TiRh3 (space group Pm-3m) / r²SCAN / Wulff shape elongation 1 / equilibrium morphology flatness 1 / relative area of the most exposed facet family in the Wulff construction 38 % / weighted surface energy γ̄ (Wulff shape) 2.489 J/m2 / formation energy ΔEf for a 5 nm crystallite -0.403 eV atom⁻¹ / sphericity of the Wulff shape 0.97
YNi4In6(10-10) surface (space group P-6m2, hexagonal), spin-paired calculation / r²SCAN / specific surface energy 1.00 J/m2
GaAl3N4 (space group Pm, monoclinic), Mg(Ga) / r2SCAN, against HSE06's band edges / acceptor ionization energy ΔEA from the valence band edge 0.97 eV / depth ΔE of the deepest defect level from the closer of Ec and Ev 0.97 eV
Ba17SrCr12S36 (space group C2, monoclinic) / HSE (remark: the magnetic order is undecided) / maximum local magnetic moment 2.89 μB / spontaneous magnetization 0.00 T
Tb3NbO7 (space group Cmcm, orthorhombic) / r²SCAN / bulk modulus B 154 GPa
Cd3SiO5 (space group P4/nmm, tetragonal) / r²SCAN / E_f -1.89 eV atom⁻¹
Bi3InO7 (space group C2221) / r²SCAN / total magnetic moment per atom 0.00 μ_B/atom
GaAlN2 (space group Pna21, orthorhombic) / HSE / calculated smallest direct gap 4.39 eV / calculated band gap in the presence of spin-orbit coupling 4.39 eV